Ag2 Pd1 Y3 (No. 164), cadmium atom occupying a palladium lattice site (Cd_Pd), 1 of 6 replaced
functional: optPBE-vdW
remark: doubtful: it includes the strain energy of another functional's geometry
substitutional energy: 1.0 eV

Ag1 Rb1 S3 (No. 15)
functional: GGA-PBEsol
hole conductivity effective mass (directional harmonic mean): 1.331 m0

Ag1 Cu2 (No. 12), neutral copper-on-silver antisite (Cu_Ag) (12-fold site), periodic cell with 36 atoms
functional: HSE06
mean density of states in a window of roughly ±0.4 eV centred on EF: 0.244 states/eV per atom

(10-10)-oriented Al3 Co2 Pt1 Zr3 surface (No. 189), 12.0 Å slab
functional: GGA-PBEsol
work function Φ: 3.8 eV

Mg5 N8 Ta3 (No. 166), neutral magnesium-on-tantalum antisite (Mg_Ta), periodic cell with 32 atoms
functional: r²SCAN+rVV10
mean density of states in a window of roughly ±0.4 eV centred on EF: 0.177 states/eV per atom

Cu3 O5 Sr2 (No. 65)
functional: rev-vdW-DF2
calculated energy gap: 0.0 eV

P1 Te1 Y2 (No. 160)
functional: GGA-PBEsol
mean density of states in a window of roughly ±0.4 eV centred on EF: 0.428 states/eV per atom

ZrTiSn (P4/nmm)
functional: GGA-PBEsol
lowest zone-centre optic mode frequency (negative when imaginary): 83.79 cm^-1

Cd2 S1 Se4 Zn3 (No. 5)
functional: GGA-PBEsol
transverse sound velocity vt of the polycrystalline aggregate: 2.077 km s⁻¹
Debye temperature ΘD from the average sound velocity: 241.2 K

Hg1 S1 Se2 Zn2 (No. 119)
functional: Stillinger-Weber (force field)
GH: 27.16 GPa
E_VRH: 72.00 GPa
stiffness matrix element C11: 98.92 GPa
stiffness matrix element C12: 45.65 GPa
stiffness matrix element C13: 57.53 GPa
stiffness matrix element C33: 101.5 GPa

CuCNS (P63mc), In substituting for Cu, 1 in 18
functional: r²SCAN
mean nearest-neighbor distance dNN of the dopant site: 2.467 angstrom
per-atom volume change ΔV/V0: 1.761 %

In4Ga3AlP8 (Cm), neutral Ga vacancy (site 1 of 2), 32-atom cell, from the pure elements
functional: LDA
remark: doubtful: it includes the strain energy of another functional's geometry
E_f: 4.3 eV

(100)-oriented Al2 As1 In3 Sb4 surface (No. 5), 9.9 Å slab
functional: HISS
calculated Eg^dir: 1.474 eV

B4 Ru1 W1 (No. 187)
functional: HSE06
mean density of states in a window of roughly ±0.4 eV centred on EF: 0.223 states/eV per atom

cesium magnesium tribromide (No. 194), neutral cesium-site vacancy (V_Cs), 30-atom supercell, referenced to the pure elements
functional: GAM
E_f: 4.6 eV

YAgS2 (P-421m), neutral Y vacancy, 32-atom cell, from the pure elements
functional: r²SCAN
E_f: 8.6 eV